Simulation summary

crystal; space group; theory; remark; magnetization M [Bohr magnetons per atom]
tetragonal KTb3Cu8Si8; P4/mmm; r2SCAN; 4f moments left out; 0.00
tetragonal Mn5Bi; P4/nmm; r2SCAN; the magnetic order is undecided; 0.00
orthorhombic Ge2ON2; Cmc21; r2SCAN+rVV10; -; 0.00
orthorhombic Ni6Pd2Hg2Zn5Al2; Cmmm; r2SCAN; -; 0.00